Computed values

According to DFT (LDA), the (110) surface of Co3Ni2Si5 (P4/mmm) (3.9 Å film) has a work function of 5.26 eV.
At the DFT (LDA) level, the (100) surface of Ti2Co2Al (P4/mbm, no. 127) (6.8 Å film) shows a work function of 4.09 eV.
At the DFT (LDA) level, the (100) surface of ZrPd3 (I4/mmm, no. 139) (4.0 Å film) shows a work function of 4.75 eV.
At the GAM level, the (110) surface of Sc2ZnN (Cmcm) (9.3 Å film) shows a work function of 2.61 eV.
According to DFT (PBEsol), the (110) surface of Y3Ru2Au (P4/mmm, no. 123) (4.8 Å film) has a work function of 2.91 eV.
According to hybrid DFT (HSE06), the (11-20) surface of SrPdAs (P63/mmc, no. 194) (6.4 Å film) has a work function of 3.35 eV.
At the vdW-DF-C09 level, the (110) surface of Sr3YZn4 (P4/mmm, no. 123) (7.9 Å film) shows a work function of 1.69 eV.
At the HSE12s level, a (110) film of ZrTaRu (about 11 Å thick) shows a work function of 4.12 eV.
According to optB86b-vdW, a (0001) film of Fe2Al (about 10 Å thick ({111} on the underlying cubic axes), with Co for the outermost Fe) has a work function of 4.29 eV.
According to DFT (PBEsol), the (100) surface of Rb2NaHgF6 (I4/m, no. 87) (12.3 Å film) has a work function of 7.10 eV.
At the DFT (r2SCAN) level, the (10-10) surface of ZrCu2Ga (P63/mmc, no. 194) (3.6 Å film) shows a work function of 3.72 eV.
At the DFT (LDA) level, the (100) surface of CaCoMnGe2 (I-4m2, no. 119) (5.9 Å film) shows a work function of 4.08 eV.